crystal; symmetry; system; method; remark; formation enthalpy [eV]
hexagonal Zr₂V₃Pt; P6₃/mmc, #194; neutral vanadium-on-zirconium antisite defect, 36 atoms per supercell, pure elements as reference; DFT (PBEsol); -; 1.13
orthorhombic ScMo₅; Cmmm, #65; neutral scandium vacancy (VSc), 36-atom supercell, Sc-rich conditions; DFT (PBEsol); -; 3.57
trigonal ScAgGa; P31m, #157; neutral gallium vacancy (VGa), 27 atoms per supercell, pure elements as reference; PET-MAD-S 1.6 (machine-learned potential); -; 1.99
orthorhombic Mn₂Fe₃Ga₃; Pmmm, #47; neutral iron vacancy (VFe) (site 1 of 3), 32 atoms per supercell, pure elements as reference; DFT (PBEsol); -; 1.67
monoclinic TiMo₃Ge₇Si; Pm, #6; neutral titanium-on-molybdenum antisite defect (TiMo) (site 3 of 3), 24 atoms per supercell, pure elements as reference; SevenNet-l3i5 (machine-learned potential); -; -0.79
Al5BN3As3; P3m1; neutral N vacancy (site 1 of 3), 48-atom cell, from the pure elements; r2SCAN meta-GGA; -; 3.81
tetragonal Ca₂Cu₃ZnGe₄; P4̄m2, #115; neutral boron interstitial (Bᵢ), 30 atoms per supercell, pure elements as reference; r2SCAN+SOC; doubtful: it includes the strain energy of another functional's geometry; 2.58
triclinic Sc₆Si₂Te₃Se; P1̄, #2; neutral scandium-on-silicon antisite defect (ScSi), 36 atoms per supercell, pure elements as reference; MACE-MPA-0 (machine-learned potential); doubtful: the cell, or its vacuum, may be too small for this result; 3.60
hexagonal ScCo₂C; P6₂22, #180; neutral cobalt vacancy (VCo), 36 atoms per supercell, pure elements as reference; HSE06 hybrid DFT; doubtful: it includes the strain energy of another functional's geometry; 0.41
trigonal BaScP₂O₈; P3̄m1, #164; neutral hydrogen interstitial (Hᵢ), 36 atoms per supercell, pure elements as reference; OFR2; doubtful: it includes the strain energy of another functional's geometry; -2.45
orthorhombic InCu₃Ga₄O₈; Pmm2, #25; neutral copper vacancy (VCu) (site 1 of 3), 32 atoms per supercell, pure elements as reference; PET-OMAD-S (machine-learned potential); -; 0.94
hexagonal Sc₄C₂SbP; P6̄m2, #187; neutral antimony self-interstitial (Sbᵢ), 32 atoms per supercell, pure elements as reference; HSE06 hybrid DFT; doubtful: it includes the strain energy of another functional's geometry; 1.57